First-principles data

transition-state theory on ωB97M-V//r²SCAN+rVV10 run on a-Ta2O5 (4.7 OH/nm²), reaction [C5H7O2]* + Ru(tmm)(CO)3 → [C5H7O2]Ru(tmm)(CO)2* + CO (Ru(tmm)(CO)3 = tricarbonyl(trimethylenemethane)ruthenium) at a full inhibitor layer of acetylacetone (enol) (bound by Hacac + OH* → C5H7O2* + H2O; 3.1 per nm²), less one molecule per cell,, in-plane cell area 1.27 nm², pressure of the gas 10 Pa (remark: not checked against measurements; one patch of a glass that a learned potential made; the slab has a lower form; with estimated vibrations) finished: decadic logarithm of the rate coefficient in s⁻¹ for reaction out of the adsorbed state at 250 °C = -1.6